Computed values

At the HSE06 level, VInSbF6 in P3 (remark: doubtful: it relaxed to a cell whose proportions differ from the given one's by over 8%; without LO-TO splitting) shows a maximum zone-center phonon frequency (no LO-TO splitting) of 505 cm⁻¹.
At the PBEsol level, PtMn in P4/mmm (+1.5% biaxial strain in the (110) plane) shows a net magnetization of 0.00 μ_B/atom.
According to MACE-MPA-0 (machine-learned potential), LaY3Fe4C4 in I4mm has an elastic stiffness constant C44 of 37.77 GPa, a νH of 0.274, an aggregate compressional wave velocity VP of 4.947 km s⁻¹, a speed of sound (shear waves, polycrystal) of 2.759 km s⁻¹ and a Debye temperature from elastic constants of 373.0 K.
According to r²SCAN, NbMoCu in P4/nmm (remark: without LO-TO splitting) has a maximum zone-center phonon frequency (no LO-TO splitting) of 254 cm⁻¹.
At the HSE06 level, CaSc2O4 in Cmcm shows a calculated band gap Eg of 4.49 eV.
According to r²SCAN, KNaLi2Be4SbP3 in Cm, monoclinic has a formation energy of -0.48 eV atom⁻¹.
At the r²SCAN+SOC level, NaInSTe in Cc, monoclinic shows a formation energy of -0.91 eV atom⁻¹.
According to MACE-MPA-0 (machine-learned potential), tetragonal VIr (shear strain of +1.8% between the [110] and [001] directions) has a ΔE vs. the undeformed cell of 1.555 meV atom⁻¹ and a τ of 2.005 GPa.
At the PBEsol level, sodium gold arsenide (Na2AuAs) in Cmcm, orthorhombic shows a V/N of 22.2 Å^3/atom.
According to r²SCAN+D3(BJ), Ga4TeS3 in P3m1, trigonal ((0001) biaxial strain, ε∥ = -2.25%, ε⊥ = 0) (remark: without LO-TO splitting) has a maximum zone-center phonon frequency (no LO-TO splitting) of 357 cm⁻¹.
According to LDA, Sr2In2Si2PN5 in P1, triclinic has a conduction-band effective mass of 0.30 m_0.
At the PBEsol level, KLiPdCl6 in P312 (-2.4% biaxial strain in the (11-20) plane) shows a lowest zone-center optical phonon frequency (negative if imaginary) of 35.44 cm⁻¹, an orientationally averaged electronic relative permittivity εr,∞ of 3.675 and a mean long-wavelength refractive index of 1.917.
At the r²SCAN+SOC level, stannite Cu2HgSnSe4 in I-42m shows a calculated band gap Eg of 0.00 eV. Experiment gives Cu2HgSnSe4 (I-42m) a band gap of 0.17 eV (stannite, 300 K, direct).
According to SG4, CaMgZn2Ga intermetallic in I-4m2, tetragonal has a mean density of states in a window of roughly ±0.2 eV centred on EF of 0.471 states/eV per atom.
At the LDA level, discandium carbide in R-3m, rhombohedral shows a V/N of 16.8 Å^3/atom.
According to r²SCAN, NbGeAs in I4mm, tetragonal (remark: without LO-TO splitting) has a maximum zone-center phonon frequency (no LO-TO splitting) of 224 cm⁻¹.
According to PBEsol+DMFT, thallium nickel bromide (Tl2NiBr5) in I4mm, tetragonal has a maximum dynamically screened moment of a d shell in the paramagnetic state of 1.024 μB and a largest instantaneous d-shell magnetic moment of 1.397 μB.
At the LDA level, Sn5SSe2Te2 in R3m, rhombohedral shows a lowest zone-center optical phonon frequency (negative if imaginary) of -32.51 cm⁻¹.
At the PET-OMat-S (machine-learned potential) level, hafnium tantalum oxide (HfTaO4) in I4_1md, tetragonal shows a V/N of 12.4 Å^3/atom.
According to r²SCAN, Fe3In intermetallic in Pm-3m, cubic has a lowest zone-center optical phonon frequency (negative if imaginary) of 153.1 cm⁻¹.
According to HSE06, sodium lead iodide (Na2PbI4) in Cmmm, orthorhombic (-2.4% isotropic strain within the (001) plane) has a calculated band gap Eg of 3.40 eV.
According to HSE06, PdCuGa2 intermetallic in Fm-3m, cubic has a calculated band gap Eg of 0.00 eV.
According to optB88-vdW, indium gallium arsenide (In4GaAs5) in Imm2, orthorhombic (remark: doubtful: it includes the strain energy of another functional's geometry) has a formation energy of -0.25 eV atom⁻¹.
At the HSE06 level, Ti2PtNiAl2 intermetallic in P-6m2, hexagonal shows a calculated band gap Eg of 0.00 eV.